DFT results

With PBEsol, we obtain for TiSi (Pm-3m) a density of states within about 0.2 eV of the Fermi energy of 1.541 states/eV per atom and a mean magnitude of the group velocity on the Fermi surface of 2.575 10⁵ m/s.
Calculations on Rh7Co (Fm-3m, no. 225) with PBEsol (remark: not the ground state) yield a mean atomic volume of 13.2 Å³ per atom.
With PBEsol, we obtain for W2Ru7Co (P3m1, no. 156) (shear strain of +6.75% between the [1-100] and [0001] directions) a mean nearest-neighbour distance of 2.556 angstrom, a shortest Ru nearest-neighbour distance of 2.488 angstrom and a largest Ru–ligand distance in the first coordination shell of 2.865 angstrom.
Calculations on Mn4Fe2PtNi3 (P4mm, no. 99) with MACE-MPA-0 (machine-learned potential) yield a bulk modulus B of 137 GPa.
With HSE06, we obtain for Fe5CoPd2Ni2 (P4/mmm, no. 123) (biaxially strained by +2% in the (001) plane, cell otherwise fixed) (remark: doubtful: it relaxed to a cell whose proportions differ from the given one's by over 8%) a net spin moment of 2.11 μB/atom.
Calculations on Pt5CuZn4 (P4/mmm) with r2SCAN yield a density of states within about 0.2 eV of the Fermi energy of 0.256 states/eV per atom.
With PBEsol, we obtain for Cr7Ga3 (C2/m, no. 12) (remark: doubtful) a lowest q = 0 optical phonon frequency ν_opt (minus sign if imaginary) of 100.1 1/cm.
Calculations on Ti3VAl2N2 (P-3m1, no. 164) (17% unlike-species pairs, P-3m1 ordering) with r2SCAN yield a mean atomic volume of 12.7 Å³ per atom.